non-crystalline Ga$_2$O$_3$, Ga atom (bonded to 4 O; 3.36 Å from the defect) at an O vacancy holding one H (charge +1; as H on metal; the missing O was bonded to 4 Ga; nearest metals Ga at 1.8 Å, Ga at 2.1 Å, Ga at 2.2 Å, Ga at 2.3 Å and Ga at 3.4 Å); r2SCAN meta-GGA (remark: such values missed their lab check; a learned potential made the glass); quadrupole coupling C_Q of ⁷¹Ga 23.8 MHz; field-gradient asymmetry η 0.46
amorphous mixed oxide of indium, gallium and zinc in the atomic proportions 1:4:1, Ga atom (bonded to 4 O; 3.67 Å from the defect) at an O vacancy (charge +2; the missing O was bonded to 1 In and 2 Ga; nearest metals Ga at 1.7 Å, Ga at 2.1 Å, In at 2.8 Å, Zn at 3.0 Å and Ga at 3.4 Å); r2SCAN meta-GGA (remark: such values missed their lab check; a learned potential made the glass); quadrupole coupling C_Q of ⁷¹Ga -11.2 MHz; field-gradient asymmetry η 0.88
a-InGaO (In:Ga = 1:2), Ga atom (bonded to 5 O; 3.96 Å from the defect) at an O vacancy (charge 0; the missing O was bonded to 1 In and 3 Ga; nearest metals In at 1.8 Å, Ga at 1.9 Å, Ga at 2.3 Å, Ga at 2.3 Å and Ga at 3.2 Å); LAK on r2SCAN geometries (remark: such values missed their lab check; a learned potential made the glass); quadrupole coupling C_Q of ⁷¹Ga -17.2 MHz
InGaZnO$_4$ (amorphous, low density, 4.75 g/cm³), Ga atom (bonded to 4 O; 2.35 Å from the defect) at interstitial H (charge +1; as a hydroxyl; nearest metals Ga at 2.3 Å, Ga at 2.6 Å, In at 2.7 Å, Ga at 2.9 Å and Ga at 3.1 Å); HSE06 on r2SCAN geometries (remark: such values missed their lab check; a learned potential made the glass; includes a lasting rearrangement of the glass); quadrupole coupling C_Q of ⁷¹Ga 16.9 MHz
amorphous mixed oxide of indium, gallium and zinc in the atomic proportions 1:2:1, Ga atom (bonded to 4 O; 3.99 Å from the defect) at an O vacancy holding one H (charge -1; as H on metal; the missing O was bonded to 2 In and 1 Ga; nearest metals Ga at 1.6 Å, In at 1.9 Å, In at 2.3 Å, In at 3.2 Å and Zn at 3.3 Å); LAK on r2SCAN geometries (remark: such values missed their lab check; a learned potential made the glass; metals trap two of the electrons, and in HSE06 such forms are almost never as stable as charge +1; the sign means little, as η is near 1); quadrupole coupling C_Q of ⁷¹Ga -15.4 MHz
amorphous mixed oxide of indium, gallium and zinc in the atomic proportions 3:2:1, Ga atom (bonded to 4 O; 3.66 Å from the defect) at an O vacancy (charge +2; the missing O was bonded to 2 In and 1 Ga; nearest metals In at 2.2 Å, Ga at 2.3 Å, In at 2.6 Å, In at 3.0 Å and Ga at 3.4 Å); HSE06 on r2SCAN geometries (remark: such values missed their lab check; a learned potential made the glass); quadrupole coupling C_Q of ⁷¹Ga 12.8 MHz
a-InGaO (In:Ga = 1:1), Ga atom (bonded to 4 O; 3.79 Å from the defect) at an O vacancy holding one H (charge +1; as H on metal; the missing O was bonded to 3 In and 1 Ga; nearest metals Ga at 1.8 Å, In at 2.3 Å, In at 2.4 Å, Ga at 3.2 Å and In at 3.3 Å); r2SCAN meta-GGA (remark: such values missed their lab check; a learned potential made the glass); quadrupole coupling C_Q of ⁷¹Ga 29.5 MHz; field-gradient asymmetry η 0.26
amorphous In-Ga-Zn oxide (In:Ga:Zn = 1:3:2), Ga atom (bonded to 4 O at 1.82 to 1.89 Å), defect-free, quenched sample 5; r2SCAN meta-GGA (remark: such values missed their lab check; a learned potential made the glass); quadrupole coupling C_Q of ⁷¹Ga -13.3 MHz; field-gradient asymmetry η 0.57